Simulation summary

1. Pb₂BaCs₃Br₉ (No. 164): r2SCAN+rVV10 electron effective mass in the ab plane 0.45 mₑ, electron effective mass along c 0.71 mₑ
2. YbH₂ (No. 225): DFT-r2SCAN free-carrier plasma energy without interband screening 3.29 eV, lowest unscreened intraband plasma energy over electric-field directions 3.23 eV, lowest bulk plasmon energy 2.02 eV, transparency bandwidth above the plasmon resonance 0.00 eV, plasmonic quality factor −ε1/ε2 at 633 nm 0.19, αs (opaque sample) 59 %
3. Ni₂MgAs₂ (No. 12): DFT-r2SCAN average interband contribution to Im(ε) in the 800–2500 nm range 24
4. CeRb₂Te₃O₁₂ (No. 166): DFT-r2SCAN avg. Bader charge (Rb) 0.92 e, avg. Bader charge (Ce) 2.46 e, avg. Bader charge (Te) 3.50 e, avg. Bader charge (O) -1.23 e